Computed values

1. Ca2Au6Sn3 in P-62m: DFT-r2SCAN absorption cross section per particle volume (C_abs/V) for a small sphere immersed in water, 400 to 700 nm 23 μm²/μm³, absorption cross section per particle volume (C_abs/V) for a small sphere immersed in water, 700 to 1350 nm 4.3 μm²/μm³
2. Y2Pt4Al3Ge in P-4m2: DFT-r2SCAN absorption cross section per particle volume (C_abs/V) for a small sphere immersed in water, 400 to 700 nm 22 μm²/μm³, absorption cross section per particle volume (C_abs/V) for a small sphere immersed in water, 700 to 1350 nm 5.3 μm²/μm³
3. BaIn2As in P4mm: r2SCAN+rVV10 absorption cross section per particle volume (C_abs/V) for a small sphere immersed in water, 400 to 700 nm 9.7 μm²/μm³, absorption cross section per particle volume (C_abs/V) for a small sphere immersed in water, 700 to 1350 nm 3.9 μm²/μm³
4. Ba2Au6ZnBi in C2/m: DFT-r2SCAN absorption cross section per particle volume (C_abs/V) for a small sphere immersed in water, 400 to 700 nm 24 μm²/μm³, absorption cross section per particle volume (C_abs/V) for a small sphere immersed in water, 700 to 1350 nm 4.9 μm²/μm³
5. MnCuAl in P4/nmm: DFT-r2SCAN absorption cross section per particle volume (C_abs/V) for a small sphere immersed in water, 400 to 700 nm 16 μm²/μm³, absorption cross section per particle volume (C_abs/V) for a small sphere immersed in water, 700 to 1350 nm 5.9 μm²/μm³
6. L12 Pt3Cu in Pm-3m: DFT-r2SCAN absorption cross section per particle volume (C_abs/V) for a small sphere immersed in water, 400 to 700 nm 13 μm²/μm³, absorption cross section per particle volume (C_abs/V) for a small sphere immersed in water, 700 to 1350 nm 2.2 μm²/μm³
7. Mg3HfZr3 in P6_3/m: DFT-r2SCAN absorption cross section per particle volume (C_abs/V) for a small sphere immersed in water, 400 to 700 nm 13 μm²/μm³, absorption cross section per particle volume (C_abs/V) for a small sphere immersed in water, 700 to 1350 nm 4.7 μm²/μm³
8. Ti5TaRu6 in Immm: DFT-r2SCAN absorption cross section per particle volume (C_abs/V) for a small sphere immersed in water, 400 to 700 nm 6.3 μm²/μm³, absorption cross section per particle volume (C_abs/V) for a small sphere immersed in water, 700 to 1350 nm 3.4 μm²/μm³
9. Sc2Ag2C in R-3m: DFT-r2SCAN absorption cross section per particle volume (C_abs/V) for a small sphere immersed in water, 400 to 700 nm 25 μm²/μm³, absorption cross section per particle volume (C_abs/V) for a small sphere immersed in water, 700 to 1350 nm 7.5 μm²/μm³
10. Ba2Pt4InBi3 in P-4m2: r2SCAN+rVV10 absorption cross section per particle volume (C_abs/V) for a small sphere immersed in water, 400 to 700 nm 22 μm²/μm³, absorption cross section per particle volume (C_abs/V) for a small sphere immersed in water, 700 to 1350 nm 6.7 μm²/μm³
11. LaZnAs2 in P4/nmm: DFT-r2SCAN absorption cross section per particle volume (C_abs/V) for a small sphere immersed in water, 400 to 700 nm 11 μm²/μm³, absorption cross section per particle volume (C_abs/V) for a small sphere immersed in water, 700 to 1350 nm 8.2 μm²/μm³
12. ordered Mg0.5Zn2.5Ni2 in P4/mmm: DFT-r2SCAN absorption cross section per particle volume (C_abs/V) for a small sphere immersed in water, 400 to 700 nm 21 μm²/μm³, absorption cross section per particle volume (C_abs/V) for a small sphere immersed in water, 700 to 1350 nm 4.7 μm²/μm³
13. β1-Mg3In: DFT-r2SCAN absorption cross section per particle volume (C_abs/V) for a small sphere immersed in water, 400 to 700 nm 6.3 μm²/μm³, absorption cross section per particle volume (C_abs/V) for a small sphere immersed in water, 700 to 1350 nm 1.8 μm²/μm³
14. MgNiSi in P4/nmm: DFT-r2SCAN absorption cross section per particle volume (C_abs/V) for a small sphere immersed in water, 400 to 700 nm 25 μm²/μm³, absorption cross section per particle volume (C_abs/V) for a small sphere immersed in water, 700 to 1350 nm 6.6 μm²/μm³
15. Tl2SnTeSe in P2_1/m: r2SCAN+rVV10 absorption cross section per particle volume (C_abs/V) for a small sphere immersed in water, 400 to 700 nm 7.1 μm²/μm³, absorption cross section per particle volume (C_abs/V) for a small sphere immersed in water, 700 to 1350 nm 0.98 μm²/μm³
16. CuGaSn in R-3m: DFT-r2SCAN absorption cross section per particle volume (C_abs/V) for a small sphere immersed in water, 400 to 700 nm 6.9 μm²/μm³, absorption cross section per particle volume (C_abs/V) for a small sphere immersed in water, 700 to 1350 nm 3.3 μm²/μm³